DFT results

Compound, Symmetry, System, Theory, Remark, Result
"p(2×1)-O/Mo(110) (0.5 ML, threefold hollow)", -, "O atom (in CO; bonded to C) of reacted tricarbonyl(1,3-cyclohexadiene)ruthenium (split into C8H8O2Ru (on Mo and O) and CO (on Mo)), adsorption density 0.89 nm⁻²", r²SCAN ΔSCF on r²SCAN+rVV10 geometries, not checked against measurements; other products may be lower, "core-level O 1s binding-energy shift (relative to O bonded to C in gaseous Ru(chd)(CO)3, after adding the adsorbate-free surface's work function) -2.79 eV; initial-state part of the O 1s shift (relative to O bonded to C in gaseous Ru(chd)(CO)3, after adding the adsorbate-free surface's work function) 0.19 eV; final-state (screening) part of the O 1s shift (relative to O bonded to C in gaseous Ru(chd)(CO)3, after adding the adsorbate-free surface's work function) -2.98 eV"
model 3 of the SiO₂/Si(001) interface, -, O atom (bonded to 2 Si at 1.63 to 1.65 Å with an angle of 132°; 3.3 Å from the defect's centre; 1.7 Å into the amorphous SiO2 from the interface) at an O vacancy (charge 0; 0.4 Å into the Si from the interface) in a stack, r²SCAN ΔSCF on HSE06 geometries, atoms' shifts narrowly missed their lab check; one small model of the interface, O 1s chemical shift relative to the same atom in the absence of the defect 0.03 eV
Si2N2O, Cmc21, "Al on Si's site next to interstitial H, charge 0, atom: O with 1 Si at 1.59 Å and 1 Al at 1.70 Å, 1.7 Å from the defect", PBEsol ΔSCF on r²SCAN geometries, such values missed their lab check, O 1s core-electron binding energy shift (ΔCEBE) relative to the pristine lattice -0.91 eV
beta-gallia, -, "Mg incorporated on the Ga sublattice, charge -1, on the Ga site with 6 O at 1.94 to 2.07 Å, atom: O with 2 Ga at 1.81 to 1.90 Å and 1 Mg at 2.02 Å, 2.0 Å from the defect", r²SCAN ΔSCF, such values missed their lab check, "O 1s XPS chemical shift vs. the equivalent site in the defect-free crystal -0.90 eV; O 1s XPS chemical shift vs. the mean of all oxygen sites in the defect-free crystal -1.12 eV; O 1s BE shift due to initial-state effects, relative to the same lattice site in the pristine bulk -1.03 eV; final-state contribution to the O 1s core-level shift relative to the same site in the perfect crystal 0.13 eV"
amorphous In-Ga-Zn oxide (In:Ga:Zn = 2:3:1), -, "O atom (neighbours Ga at 1.84 Å (which has 4 O), In at 2.04 Å (6 O), In at 2.13 Å (6 O); 2.95 Å from the defect) at an O vacancy holding one H (charge +1; as H on metal; the missing O was bonded to 1 In and 2 Ga; nearest metals Ga at 1.8 Å, In at 2.2 Å, Ga at 2.9 Å, Ga at 3.4 Å and Ga at 3.6 Å)", r²SCAN ΔSCF, "not checked against measurements; a learned potential made the glass; includes a lasting rearrangement of the glass; without the cell's charged background, about 0.2 eV higher per unit of positive charge", O 1s core-level shift (CLS) from the mean O binding energy in the pristine film -0.30 eV
hydroxylated (-111) surface of monoclinic HfO₂ with 2.3 terminal and 2.3 bridging OH groups per nm², -, "O atom (bonded to H and C, and to Hf of the surface; donating an H bond to O) of intact adsorbed MeOH, adsorption density 0.76 nm⁻²", PBEsol ΔSCF on r²SCAN+rVV10 geometries, not checked against measurements, ΔBE(O 1s) vs. O bonded to H and C in MeOH(g) -1.18 eV
a-Al₂O₃-coated a-SiO₂, -, O atom (bonded to 1 Si at 1.71 Å and 2 Al at 1.84 to 2.07 Å; 4.3 Å from the defect's centre; 0.9 Å into the amorphous Al2O3 from the interface) at an O vacancy (charge +2; 0.5 Å into the amorphous SiO2 from the interface) in a stack, PBEsol ΔSCF on HSE06 geometries, atoms' shifts narrowly missed their lab check; one small model of the interface, "O 1s chemical shift relative to the same atom in the absence of the defect 2.17 eV; O 1s core-level shift in the initial-state approximation, with respect to the same atom in the absence of the defect 2.13 eV; final-state (screening) contribution to the O 1s binding energy shift relative to the same atom in the defect-free structure 0.04 eV"
SiO₂ on strained Si₀.₅Ge₀.₅(001) lattice-matched in plane to Si, -, O atom (bonded to 2 Si at 1.60 Å with an angle of 164°; 5.5 Å from the defect's centre; 3.6 Å into the amorphous SiO2 from the interface) at interstitial H (charge +1; 4.8 Å into the amorphous SiO2 from the interface) in a stack, HSE06 ΔSCF, atoms' shifts narrowly missed their lab check; one small model of the interface; the alloy is an ordered stand-in, O 1s chemical shift relative to the same atom in the absence of the defect 0.53 eV
amorphous In-Ga-Zn-O (In:Ga:Zn = 3:1:2), -, O atom (of those within 4 Å) whose 1s level changes most at an O vacancy (charge +2), HSE06 ΔSCF on r²SCAN geometries, "not checked against measurements; a learned potential made the glass; without the cell's charged background, about 0.2 eV higher per unit of positive charge; some sites include a lasting rearrangement of the glass", "avg. ΔBE(O 1s) (3 sites bonded to 1 In + 1 Ga + 1 Zn, vs. mean O BE of the defect-free film) 0.36 eV"
HfZrO4, Pc, "Sb on Hf's site, polar orthorhombic phase, Hf and Zr in alternate (001) planes, charge +1, atom: O with 1 Sb at 1.96 Å, 1 Hf at 2.22 Å and 1 Zr at 2.27 Å, 2.0 Å from the defect", r²SCAN ΔSCF, such values missed their lab check, "O 1s XPS chemical shift vs. the equivalent site in the defect-free crystal 0.73 eV; O 1s XPS chemical shift vs. the mean of all oxygen sites in the defect-free crystal 0.51 eV; O 1s BE shift due to initial-state effects, relative to the same lattice site in the pristine bulk 0.86 eV; final-state contribution to the O 1s core-level shift relative to the same site in the perfect crystal -0.13 eV"
Si₄O₅N₂/Si(001) interface, -, added O atom (bonded to 2 Si at 1.61 to 1.64 Å with an angle of 147°; 0.9 Å into the Si from the interface) at interstitial O (charge 0; 0.9 Å into the Si from the interface) in a stack, r²SCAN ΔSCF on HSE06 geometries, atoms' shifts narrowly missed their lab check; one small model of the interface; includes this model's interface dipole, "O 1s BE shift (reference: mean peak position inside the amorphous Si₄O₅N₂, defect absent) -1.10 eV"
amorphous In-Ga-Zn-O (In:Ga:Zn = 2:1:2), -, "O atom (neighbours In at 2.08 Å (which has 5 O), In at 2.11 Å (5 O), In at 2.11 Å (6 O)), quenched structure 2, no defects", r²SCAN ΔSCF, not checked against measurements; a learned potential made the glass, O 1s core-level shift (CLS) from the mean O binding energy in the pristine film -0.63 eV
Al₂O₃/GaN(0001), -, O atom (bonded to 2 Al at 1.69 to 1.71 Å with an angle of 98°; 2.9 Å from the defect's centre; 5.1 Å into the amorphous Al2O3 from the interface at the Ga face (0001) of GaN) at an O vacancy (charge +2; 4.8 Å into the amorphous Al2O3 from the interface at the Ga face (0001) of GaN) in a stack, HSE06 ΔSCF, atoms' shifts narrowly missed their lab check; one small model of the interface; the glass has partly ordered; includes a wider rearrangement of the stack, "O 1s BE shift (reference: mean peak position inside the amorphous Al₂O₃, defect absent) -1.29 eV"
indium gallium zinc oxide, P2/m, "defect pair of the F interstitial and the F interstitial, Ga and Zn ordered in rows, charge 0, on the O site with 2 Ga at 1.89 to 1.90 Å and 2 Zn at 1.99 to 2.34 Å, atom: O with 1 O at 1.47 Å, 1 Ga at 1.94 Å and 1 Zn at 1.95 Å, part of the defect", PBEsol ΔSCF on r²SCAN geometries, "such values missed their lab check; less sure, as charge may have moved towards the hole", O 1s XPS chemical shift vs. the mean of all oxygen sites in the defect-free crystal 1.87 eV
amorphous In-Zn oxide (In:Zn = 1:3), -, O atom (of those within 4 Å) whose 1s level changes most at an O vacancy (charge 0), HSE06 ΔSCF on r²SCAN geometries, not checked against measurements; a learned potential made the glass; most sites may ionize in a larger cell; some sites aren't minima in HSE06; some sites include a lasting rearrangement of the glass, ΔEB(O 1s) relative to the O average in the defect-free film (mean of the 3 sites coordinated to 4 Zn) -0.02 eV
SiO2 on the polar faces of 4H-SiC (model 4), -, O atom (bonded to 1 H at 1.01 Å and 2 Si at 1.76 to 1.77 Å; 3.2 Å from the defect's centre; 0.9 Å into the amorphous SiO2 from the interface at the Si face (0001) of 4H-SiC) at a regular C-C bond (charge +2; 1.2 Å into the 4H-SiC from the interface at the Si face (0001) of 4H-SiC) in a stack, HSE06 ΔSCF, atoms' shifts narrowly missed their lab check; one small model of the interface; a bond of the stack has broken, O 1s chemical shift relative to the same atom in the absence of the defect 3.49 eV
a-HfO₂-coated a-InGaZnO₄, -, O atom (bonded to 3 Hf at 2.09 to 2.11 Å; 2.2 Å into the amorphous HfO2 from the interface) in a stack, r²SCAN ΔSCF on HSE06 geometries, atoms' shifts narrowly missed their lab check; one small model of the interface; the band offset between the layers probably has the wrong sign, ΔBE(O 1s) vs. the amorphous InGaZnO₄ interior mean -0.84 eV
amorphous La2O3 on amorphous SiO2, -, O atom (bonded to 2 Si at 1.64 to 1.66 Å and 1 La at 2.78 Å; 0.5 Å into the amorphous SiO2 from the interface) in a stack, PBEsol ΔSCF on HSE06 geometries, atoms' shifts narrowly missed their lab check; one small model of the interface; includes this model's interface dipole, "ΔBE(O 1s) vs. the amorphous La₂O₃ interior mean 3.39 eV; O 1s BE shift due to initial-state effects, relative to the average BE inside the a-La₂O₃ layer 1.75 eV; ΔBE(O 1s) from final-state screening (vs. a-La₂O₃ interior average) 1.64 eV"
MgO, Fm-3m, "Ga on Mg's site, charge -1, atom: O with 5 Mg at 1.95 to 2.11 Å and 1 Ga at 2.32 Å, 2.3 Å from the defect", PBEsol ΔSCF on r²SCAN geometries, such values missed their lab check, O 1s core-electron binding energy shift (ΔCEBE) relative to the pristine lattice -1.16 eV
monoclinic HfO2(001) on amorphous SiO2, -, O atom (bonded to 1 Si at 1.59 Å and 1 Hf at 2.01 Å with an angle of 146°; 1.3 Å into the amorphous SiO2 from the interface) in a stack, PBEsol ΔSCF on HSE06 geometries, atoms' shifts narrowly missed their lab check; one small model of the interface; includes this model's interface dipole, O 1s core-electron binding energy (CEBE) minus its mean inside the monoclinic HfO₂ -0.01 eV; initial-state part of the O 1s shift (relative to the mean line inside the monoclinic HfO2) -0.83 eV; final-state (screening) part of the O 1s shift (relative to the mean line inside the monoclinic HfO2) 0.82 eV
amorphous In-Ga-Zn-O (In:Ga:Zn = 1:3:2), -, "O atom (neighbours Ga at 1.84 Å (which has 4 O), Ga at 1.85 Å (4 O), Zn at 1.97 Å (4 O)), quenched structure 2, no defects", r²SCAN ΔSCF, not checked against measurements; a learned potential made the glass, O 1s core-level shift (CLS) from the mean O binding energy in the pristine film 0.58 eV
amorphous In-Ga-Zn oxide (In:Ga:Zn = 4:2:3), -, "O atom (neighbours In at 2.05 Å (which has 4 O), In at 2.07 Å (6 O), In at 2.10 Å (5 O); 2.6 Å from the defect) at an O vacancy (charge 0; the missing O was bonded to 1 In, 1 Ga and 1 Zn; nearest metals Ga at 1.5 Å, Zn at 1.6 Å, In at 2.1 Å, In at 3.2 Å and In at 3.4 Å)", r²SCAN ΔSCF, not checked against measurements; a learned potential made the glass, O 1s core-level shift (CLS) from the mean O binding energy in the pristine film -0.06 eV
monoclinic HfO2(010) between Mo(110) electrodes, -, O atom (bonded to 4 Hf at 2.08 to 2.17 Å; 4.1 Å into the monoclinic HfO2(010) from the electrode's outer plane) in a stack, LAK ΔSCF on r²SCAN geometries, atoms' shifts narrowly missed their lab check; one small model of the interface; the shift's zero is unsure by a few tenths of an eV, ΔEB(O 1s) relative to the m-HfO₂(010) average taken 3–5.5 Å from the metal electrode 0.38 eV
HfO2/SiO2 on Si(110), -, O atom (bonded to 4 Hf at 2.08 to 2.41 Å; 3.5 Å into the amorphous HfO2 from the SiO2/HfO2 interface nearest the channel's lower face) in a stack, HSE06 ΔSCF, atoms' shifts narrowly missed their lab check; one small model of the interface; includes this model's interface dipole, O 1s XPS chemical shift referenced to the mean line in the interior of the amorphous SiO₂ above the channel -1.47 eV
Al2O3 on cation-terminated In0.5Ga0.5As(001), -, O atom (bonded to 3 Al at 1.76 to 1.95 Å; 2.6 Å from the defect's centre; 5.6 Å into the amorphous Al2O3 from the interface) at an O vacancy (charge 0; 4.5 Å into the amorphous Al2O3 from the interface) in a stack, HSE06 ΔSCF, atoms' shifts narrowly missed their lab check; one small model of the interface; the alloy is an ordered stand-in, O 1s chemical shift relative to the same atom in the absence of the defect -0.22 eV
cubic scandium(III) oxide, Ia-3, "F incorporated on the O sublattice, charge +1, atom: O with 4 Sc at 2.02 to 2.18 Å, 4.2 Å from the defect", PBEsol ΔSCF on r²SCAN geometries, such values missed their lab check, O 1s core-electron binding energy shift (ΔCEBE) relative to the pristine lattice 0.42 eV
amorphous In-Ga-Zn oxide (In:Ga:Zn = 2:1:1), -, "O atom (of a hydroxyl; neighbours In at 2.13 Å (which has 6 O), In at 2.18 Å (6 O), In at 2.51 Å (5 O); H at 1.004 Å; 1.0 Å from the defect) at interstitial H (charge -1; as a hydroxyl; nearest metals In at 2.8 Å, In at 2.8 Å, In at 2.9 Å, In at 3.0 Å and In at 3.1 Å)", HSE06 ΔSCF on r²SCAN geometries, "a learned potential made the glass; it may ionize in a larger cell; metals trap two of the electrons, and in HSE06 such forms are almost never as stable as charge +1; includes a lasting rearrangement of the glass; without the cell's charged background, about 0.2 eV higher per unit of positive charge", O 1s core-level shift (CLS) from the mean O binding energy in the pristine film 0.72 eV
monoclinic zirconium oxide, P2₁/c, "defect pair of Ge incorporated on the Zr sublattice and Cl incorporated on the O sublattice, charge +1, on the O site with 3 Zr at 2.05 to 2.16 Å, atom: O with 1 Ge at 1.83 Å and 3 Zr at 2.13 to 2.30 Å, 1.8 Å from the defect", HSE06 ΔSCF on r²SCAN geometries, such values missed their lab check, O 1s XPS chemical shift vs. the equivalent site in the defect-free crystal 0.97 eV; O 1s XPS chemical shift vs. the mean of all oxygen sites in the defect-free crystal 1.22 eV
TiN(001)/m-HfO₂(010)/TiN(001) stack, -, O atom (bonded to 3 Hf at 2.12 to 2.18 Å and 1 Ti at 2.25 Å; 5.1 Å from the defect's centre; 2.2 Å into the monoclinic HfO2(010) from the electrode's outer plane) at an O vacancy (4.2 Å into the monoclinic HfO2(010) from the electrode's outer plane) in a stack, r²SCAN ΔSCF, "atoms' shifts narrowly missed their lab check; one small model of the interface; the stack has a lower, rebuilt form; atoms move off their sites; the shift's zero is unsure by a few tenths of an eV", ΔBE(O 1s) vs. the defect-free m-HfO₂(010) mean at 3–5.5 Å from the metal 0.39 eV
bixbyite indium sesquioxide, -, "Ag incorporated on the In sublattice, charge 0, on the In site with 6 O at 2.13 to 2.23 Å, atom: O with 3 In at 2.06 to 2.13 Å and 1 Ag at 2.53 Å, 2.5 Å from the defect", HSE06 ΔSCF on r²SCAN geometries, such values missed their lab check, O 1s core-electron binding energy shift (ΔCEBE) relative to the pristine lattice -0.62 eV
amorphous SiO₂ bearing 4.1 OH groups per square nanometer, -, "O atom (in CH3O3S; bonded to S; one of 2 alike) of the adsorbed product of the step OH* + MeSO3H → O3SMe* + H2O, adsorption density 0.69 nm⁻²", r²SCAN ΔSCF on r²SCAN+rVV10 geometries, "not checked against measurements; one small patch, and a learned potential made the glass; the surface is metastable, as it has a lower form; the product may have lower forms", O 1s binding energy shift relative to O bonded to S in gas-phase methanesulfonic acid -0.17 eV; initial-state part of the O 1s shift (relative to O bonded to S in gaseous MeSO3H) 0.81 eV; final-state (screening) part of the O 1s shift (relative to O bonded to S in gaseous MeSO3H) -0.98 eV
amorphous In-Ga-Zn-O (In:Ga:Zn = 2:2:1), -, "O atom (of a hydroxyl; neighbours Ga at 1.83 Å (which has 4 O), In at 2.18 Å (5 O); H at 0.986 Å; 0.99 Å from the defect) at interstitial H (charge +1; as a hydroxyl; nearest metals Ga at 2.3 Å, Ga at 2.5 Å, Zn at 2.6 Å, In at 2.7 Å and Zn at 3.2 Å)", r²SCAN ΔSCF, "a learned potential made the glass; without the cell's charged background, about 0.2 eV higher per unit of positive charge", O 1s core-level shift (CLS) from the mean O binding energy in the pristine film 1.47 eV